Simulation summary

1. CaCoRuGe2 (space group I-4m2, tetragonal): MACE-MPA-0 (machine-learned potential) cell volume per atom 17.6 Å3/atom
2. Ca2AgAl7 (space group P4mm): r2SCAN meta-GGA cell volume per atom 20.6 Å3/atom